Compound; Space group; Theory; Density of states within about 0.4 eV of the Fermi level [states/eV per atom]
Ta13Cr3; Amm2; HSEsol; 0.939
PtPdSn4; P4/mmm; HISS; 0.299